First-principles data

[PET-OMat-S (machine-learned potential)] MoTaSi in #189: bulk modulus B0 = 217 GPa